[r2SCAN+rVV10//rev-vdW-DF2] Al(CH3)I(ads) → Al(CH3)(ads) + I(ads) on the Mo(111) surface (remark: this method puts whole depositions too far uphill): ΔE_rxn (species adsorbed separately) = -0.67 eV
[optB88-vdW//rev-vdW-DF2] reaction Ru(PhEt)(chd)* → Ru(cyclo[C(CHCH3)CHCHCHCHCH])(chd)* + H* on Ru(10-11), PhEt: ethylbenzene, chd: 1,3-cyclohexadiene (remark: this method puts whole depositions too far uphill): ΔE_rxn (species adsorbed separately) = -3.29 eV
[ωB97M-V//r2SCAN+rVV10] methyl-terminated amorphous SiO2 with residual OH (2.8 Si-CH3 and 1.4 OH per nm²), a model of SiOCH, reaction O-H* + IiPr → O* and (IiPr·H)* (IiPr = 1,3-diisopropylimidazol-2-ylidene), simulation cell cross-section 1.45 nm² (remark: not checked against measurements; one patch of a glass that a learned potential made; the slab may have a lower form): reaction energy with the products still adsorbed, referenced to the separated reactants = -1.56 eV